Computed values

TbH3 (terbium trihydride) [Pm-3n, No. 223], element: H / r²SCAN (remark: in a cell of 16 atoms, may include the filling of a band) / E_bind (least tightly bound H atom): 0.70 eV